compound, system, functional, remark, Arrhenius activation energy of the surface reaction starting from the adsorbed state at 250 °C [eV], "log k (base 10, k in s⁻¹) for the surface reaction from the adsorbed state at 250 °C", log10 of the rate constant of the reverse reaction in s⁻¹ at 250 °C, log10 γ (γ = reaction probability per collision) at 250 °C
amorphous SiO2 with 4.1 OH per 100 Å² of surface, "reaction Ru(acac)2(CO)2 → Ru(acac)2(CO)* + CO (Ru(acac)2(CO)2 = bis(acetylacetonato)dicarbonylruthenium) at a full inhibitor layer of (dimethylamino)trimethylsilane (bound by SiMe3(NMe2) + H* → SiC3H9* + C2H7N; 2.8 per nm²), 1.45 nm² slab cell, gas phase at 10 Pa", transition-state theory on ωB97M-V//r²SCAN+rVV10, "not checked against measurements; a higher saddle may lie on the way; from a constrained structure, not a true saddle; one patch of a glass that a learned potential made; the slab has a lower form; with estimated vibrations", 2.58, -13.8, 8.2, -24.5